Simulation summary

formula  system  method  remark  result
clean Cu(110) surface after uptake of 5.6 S atoms/nm²  lateral cell area of 0.72 nm²  r²SCAN+rVV10  -  mean QTAIM (Bader) atomic charge in the starting surface, surface Cu subsequently bonded to 2 added S 0.00 e; q_Cu from Bader analysis, averaged over surface Cu with 2 bonded added S, after modification 0.30 e; average initial length of the Cu–Cu back bonds left unbroken by the modification, for surface Cu atoms that bond to 2 added S 2.474 angstrom; average length of the unbroken Cu–Cu back bonds after surface modification, for surface Cu atoms with 2 added S attached 2.550 angstrom
process 2 AlCl3(cr) → Al2Cl6(g)  layer lattice, sp. gr. C2/m, primitive-cell Z = 2  PBE0-D4//rev-vdW-DF2  the same calculation in rev-vdW-DF2 missed its lab check on differences between like compounds  sublimation energy excluding zero-point and thermal contributions 137.2 kJ mol⁻¹; enthalpy of sublimation at 298 K 133.4 kJ mol⁻¹
the reaction Al(C2H5)3* → Al(C2H5)2* + C2H5* on Al/Ni-terminated NiAl(110) precovered with 1.8 (Cp) per nm²  1.64 nm² cell  rev-vdW-DF2  this method missed its lab check on clean surfaces' barriers; only an estimate, as no saddle converged; the clean surface's cell may differ in width  change in transition-state energy from the clean surface, with both energies relative to the gas 0.03 eV
electron-impact dissociative attachment of HfF(OH)<sub>3</sub> gas forming Hf(OH)<sub>3</sub> and F⁻  -  r²SCAN-D4//ωB97X-D3(BJ)  not checked against measurements  thermochemical threshold at 0 K 3.60 eV
scission of CH<sub>2</sub>NH<sub>2</sub>* into CHNH<sub>2</sub>* and H* on the (011) face of PtSi terminated by Si (axes b < a < c)  -  optB88-vdW//rev-vdW-DF2  the same calculation in rev-vdW-DF2 missed its lab check  transition-state energy relative to the adsorbed reactant 1.10 eV
amorphous SiO<sub>2</sub> with 4.1×10¹⁴ OH/cm²  reaction O-H* + AlMe3 → O-AlMe2* + CH4 (AlMe3 = trimethylaluminium), 1.45 nm² slab cell, gas phase at 10 Pa  transition-state theory on HSE06-D3(BJ)//r²SCAN+rVV10  r2SCAN+rVV10 missed its lab check on sticking probabilities; one patch of a glass that a learned potential made; the slab has a lower form  Arrhenius activation energy referenced to the adsorbed state at 250 °C 0.13 eV; decadic logarithm of the rate coefficient in s⁻¹ for reaction out of the adsorbed state at 250 °C 11.7; log10(k_−1/s⁻¹) for the reverse step at 250 °C -5.7; log10 of the reaction probability at 250 °C 0.0
2H-aluminum nitride  C<sub>Al</sub>, minimum-energy configuration at every charge state  HSE  not checked against measurements  (0/−) charge transition level above the VBM 4.02 eV; pressure coefficient of the (0/-1) transition level relative to the valence band maximum 7 meV/GPa; pressure coefficient of the depth of the (0/-1) charge transition level below the conduction band edge 37 meV/GPa
indium zinc oxide (amorphous, 1 In per 3 Zn)  Zn atom (bonded to 4 O; 1.99 Å from the defect) at an O vacancy (charge +2; the missing O was bonded to 1 In and 4 Zn; nearest metals Zn at 2.0 Å, Zn at 2.0 Å, In at 2.3 Å, Zn at 2.8 Å and Zn at 2.9 Å)  r²SCAN  not checked against measurements; a learned potential made the glass; without the cell's charged background, about 0.2 eV higher per unit of positive charge; with the core hole its sign may differ  initial-state chemical shift of the Zn 1s binding energy from its mean in the defect-free film 0.31 eV; initial-state Zn 1s core-level shift (CLS) from the same atom's binding energy in the pristine structure 0.00 eV
gaseous SnCl4(OH2)  -  PBE0-D3(BJ)  -  dipole moment μ 3.92 D; E<sub>HOMO</sub> -9.10 eV; computed E<sub>LUMO</sub> − E<sub>HOMO</sub> 6.13 eV; zero-point correction 78.0 kJ mol⁻¹; S° at T = 298 K 436 J/(mol K); harmonic wavenumber of the strongest infrared band 476 1/cm
fluorosilicate glass (SiOF) with 7% F (modelled as Si36F8O68)  reaction Si-F + H2 → Si-H + HF of one molecule with one Si-F bond, at one 1.59 Å bond picked for a low transition state, with the attacked Si bonded to F at 1.59, O at 1.60, O at 1.60 and O at 1.62 Å, and the leaving F to 1 Si  PBE0-D3(BJ) on r²SCAN+rVV10 geometries  not checked against measurements; the glass is a bond-switching model  ΔE(free molecule + empty glass → pre-reaction complex) -0.14 eV
freestanding ZnO thin film with (10-10) orientation and 8 cation layers derived from the wurtzite structure (P63mc)  before adsorption  r²SCAN+rVV10  not checked against measurements  interlayer spacing between cation layers 1 and 2 (numbered from the surface, averaged over both faces) 2.703 angstrom; interlayer spacing between cation layers 2 and 3 (numbered from the surface, averaged over both faces) 2.786 angstrom; interlayer spacing between cation layers 3 and 4 (numbered from the surface, averaged over both faces) 2.796 angstrom; interlayer spacing between cation layers 4 and 5 (numbered from the surface, averaged over both faces) 2.799 angstrom
gaseous CH3NHCCHC(CH3)NCH3  -  ωB97M-V//ωB97X-D3(BJ)  not checked against measurements  adiabatic ionization energy 5.77 eV
hydroxylated α-Al2O3(0001), with 15.3 bridging OH per nm²  gain peak (mostly the O-H stretch of hydrogen-bonded OH bonded to two Al and Hf; the higher in wavenumber of 2 such) in the infrared difference spectrum (after less before, reacting groups only, field normal to the surface, 20 cm-1 line width) of the step O-H* + HfI4 → O-HfI3* + HI, 1.4 nm² cell  r²SCAN+rVV10  not checked against measurements; the product may have lower forms  increase in infrared intensity per cell (equivalent single line of the same height) 7.7 km/mol
amorphous InGaZnO4 (cooled at 270 K/ps)  O atom (bonded to 2 In, 1 Ga and 1 Zn; to 2 In and 1 Zn without the defect; 2.43 Å from the defect) at interstitial H (charge -1; as H on metal; nearest metals Zn at 1.7 Å, In at 2.0 Å, Zn at 2.1 Å, Ga at 2.7 Å and Ga at 3.4 Å)  r²SCAN  not checked against measurements; a learned potential made the glass; usually not the lowest form at this charge; without the cell's charged background, about 0.2 eV higher per unit of positive charge; with the core hole its sign may differ  initial-state chemical shift of the O 1s binding energy from its mean in the defect-free film -0.03 eV; initial-state O 1s core-level shift (CLS) from the same atom's binding energy in the pristine structure 0.10 eV
clean (110) facet of Mo  reaction Ru(EtCp)2 → C14H17Ru* + H* (by C-H scission; Ru(EtCp)2 = bis(ethylcyclopentadienyl)ruthenium) at a full inhibitor layer of 3-hexyne (bound by hexyne → C6H9* + ½ H2; 3.3 per nm²), 1.54 nm² slab cell, gas phase at 10 Pa  transition-state theory on rev-vdW-DF2//r²SCAN+rVV10  not checked against measurements; an unconfirmed saddle; the inhibitors move aside, over an unknown barrier; with estimated vibrations  Arrhenius activation energy referenced to the adsorbed state at 250 °C 1.83 eV; decadic logarithm of the rate coefficient in s⁻¹ for reaction out of the adsorbed state at 250 °C -4.7; log10(k_−1/s⁻¹) for the reverse step at 250 °C 3.1; log10 of the reaction probability at 250 °C -17.3
the gas-phase dissociative ionization e⁻ + Ga(vinyl) → Ga + C2H3⁺ + 2 e⁻  -  PBE0-D3(BJ)//ωB97X-D3(BJ)  not checked against measurements  thermochemical threshold at 0 K 11.66 eV
the reaction cyclo[C(C)CHCHCHCH]* → cyclo[C(C)CCHCHCH]* + H* on Ru(0001)  -  harmonic transition-state theory on optB88-vdW//rev-vdW-DF2  the same calculation in rev-vdW-DF2 missed its lab check on barriers  200 °C forward rate constant, log10(k/s⁻¹) 5.1; 300 °C forward rate constant, log10(k/s⁻¹) 6.5; 400 °C forward rate constant, log10(k/s⁻¹) 7.5; log10 k<sub>b</sub> (s⁻¹ per site, unit coverages) at 300 °C 8.3
bare Ru(0001) versus methylated amorphous SiO2 (a model of SiOCH), with 2.8 Si-CH3 and 1.4 OH per nm²  initial uptake of bis(cyclopentadienyl)ruthenium after the inhibitor butanal (100 Pa; a full layer wherever it stays), precursor at 10 Pa  transition-state theory on r²SCAN+rVV10 (no better than guessing on published processes)  this method missed its lab check on sticking probabilities; first steps on ideal surfaces, not a film's selectivity; one patch of a glass that a learned potential made; the slab may have a lower form; this approach missed its lab check on selectivity; uptake on Ru(0001) may be too high; uptake on SiOCH may be too low  log10 of the ratio of the uptake rate on Ru(0001) to that on SiOCH at 150 °C 7.5; log10 of the ratio of the uptake rate on Ru(0001) to that on SiOCH at 250 °C 5.2; log10 of the ratio of the uptake rate on Ru(0001) to that on SiOCH at 350 °C 3.6
gas-phase reaction Si(CH3)3(OH) → Si(CH2)(CH3)2(OH) + H  -  r²SCAN-D4//PBE0-D3(BJ)  not checked against measurements  molar reaction enthalpy at 298 K 404.6 kJ mol⁻¹
dissociation of adsorbed SiHBr<sub>2</sub> into SiHBr* and Br* on Si-terminated C54 TiSi<sub>2</sub>(111)  -  r²SCAN+rVV10//rev-vdW-DF2  not checked against measurements  ΔE of reaction with adsorbates at infinite separation -0.21 eV
HfO<sub>2</sub>:Y,Ta (12.5 and 12.5 cat%, respectively) in the monoclinic P21/c phase  σ = 0, single SQS configuration, Hf<sub>24</sub>Y<sub>4</sub>Ta<sub>4</sub>O<sub>64</sub>  HSE  not checked against measurements  shortest edge length of the pseudo-cubic unit cell 5.144 angstrom; second-longest pseudocubic lattice parameter 5.193 angstrom; longest pseudocubic lattice constant 5.318 angstrom
indium gallium oxide (amorphous, 3 In per 1 Ga)  O atom (bonded to 3 In at 2.03 to 2.07 Å), sample 3, generated by quenching, no defect introduced  LAK on r²SCAN geometries  such values missed their lab check; a learned potential made the glass  oxygen-17 quadrupolar coupling C_Q 5.14 MHz
hydroxylated hexagonal La<sub>2</sub>O<sub>3</sub>(0001) surface with 10.0 OH/nm²  reaction O-H* + Ta(NtBu)(NEt2)3 → O-Ta(NtBu)(NEt2)2* + HNEt2 (first ligand exchange), 1.20 nm² slab cell  ωB97M-V//r²SCAN+rVV10  not checked against measurements  E<sub>ads</sub> before reaction (negative = bound) -1.70 eV; reaction energy from separated reactants to separated products -2.08 eV; energy of the separated products relative to the separated reactants, at the best site found -2.33 eV; reaction energy from separated reactants to adsorbed products, before desorption -1.42 eV
V_O in a-In-Ga-Zn-O (In:Ga:Zn = 2:1:2)  161-atom supercell, sample 4  HSE06 (relaxed in HSE06) + transition-state theory with r²SCAN prefactors  a learned potential made the glass; not checked against measurements; corrected for the glass's own relaxation  log₁₀ D<sub>eff</sub> (cm² s⁻¹) at 100 °C, accounting for trapping in charge state 0, with the Fermi level at the conduction-band minimum -21.0; log₁₀ D<sub>eff</sub> (cm² s⁻¹) at 200 °C, accounting for trapping in charge state 0, with the Fermi level at the conduction-band minimum -16.9; log₁₀ D<sub>eff</sub> (cm² s⁻¹) at 300 °C, accounting for trapping in charge state 0, with the Fermi level at the conduction-band minimum -14.2; log₁₀ D<sub>eff</sub> (cm² s⁻¹) at 400 °C, accounting for trapping in charge state 0, with the Fermi level at the conduction-band minimum -12.2
amorphous Si<sub>3</sub>N<sub>4</sub> with surface densities of 4.3 NH<sub>2</sub> and 4.3 NH per nm²  reaction N-H* + BCl3 → N-BCl2* + HCl, 1.16 nm² slab cell, gas phase at 10 Pa  transition-state theory on ωB97M-V//r²SCAN+rVV10  not checked against measurements; its edge-sharing tetrahedra may be unusually reactive; one patch of a glass that a learned potential made; the adsorbed by-product has given its proton to another atom; the slab has a lower form  Arrhenius activation energy of the gaseous product's desorption step, 250 °C 0.65 eV; log10[k<sub>des</sub>(product) (s⁻¹)] at 250 °C 10.0
gas-phase protolysis CoCp2 + CH3OH → Co(CH3O)Cp + CpH  -  PW6B95-D3(BJ)//ωB97X-D3(BJ)  the same calculation in ωB97M-V missed its lab check on transition metals' reaction enthalpies  ΔH of reaction at 298 K 99.3 kJ mol⁻¹
gaseous Si(CF3)Cl3⁺  doublet, cation of: trichloro(trifluoromethyl)silane  ωB97X-D3(BJ)  -  stockholder (Hirshfeld) charge on Si 0.45 e; Hirshfeld partial charge of the trifluoromethyl (CF₃) ligand 0.32 e; Hirshfeld charge on each Cl atom 0.08 e; integrated spin density on the Si atom (Hirshfeld partitioning) 0.14; Hirshfeld spin population of the trifluoromethyl group 0.69; Hirshfeld atomic spin population of each Cl 0.06
Si cluster model SiH(SiH<sub>3</sub>)<sub>2</sub>-H undergoing Si-H oxidation by aqueous HO<sub>2</sub>⁻  1 further explicit water, etchant at 1 mol/L, multistep oxidation  ωB97M-V/SMD//B3LYP-D4  this method missed its lab check; probably too high, as this functional overestimates saddles with a long O-O bond; with so few waters the separated reactants lie too high, so the etchant seems too reactive  electronic energy of the second transition state relative to the separated reactants (H-O forms, Si-H breaks and O-O breaks) 26.9 kJ/mol
P21/c HfO<sub>2</sub> with 3.12% of the cations replaced by Mg, charge-balanced by O vacancies at 1.56% site concentration  film constrained in plane to the (111) net of the polar phase, biaxially strained by -3%, own lowest-energy orientation, alloy modeled by one Hf<sub>31</sub>MgO<sub>63</sub> SQS  r²SCAN+rVV10  the monoclinic phase is strongly distorted  Bader charge of Mg (average) 1.76 e; Bader charge of Hf (average) 2.72 e; Bader charge of O (average) -1.37 e
half-Heusler MgPtSb  r2SCAN-relaxed structure  GGA-PBEsol  -  ρλ at constant λ 11.5 ×10⁻¹⁶ Ω m²
an isolated pair of neutral Co and Ir atoms  lowest electronic state found, relative to the separate atoms  scalar-relativistic PBE0  not checked against measurements  interatomic potential energy U(r) at r = 0.8 Å 408.1 eV; interatomic potential energy U(r) at r = 0.9 Å 236.4 eV
initially bare InP(110), after adsorbing 2.0 HCl per nm²  1.47 nm² cell  r²SCAN+rVV10  -  mean QTAIM (Bader) atomic charge of added H bonded to 1 P -0.45 e; mean H-P bond distance for added H coordinated to 1 P 1.415 angstrom